Within r2SCAN, Cu2 In1 Rh1 (P4/mmm, No. 123) is found to have a cell volume per atom of 14.2 Å^3/atom.
Within LDA, Cs1 H4 K1 Rb2 (Cmmm, No. 65) is found to have a cell volume per atom of 24.2 Å^3/atom.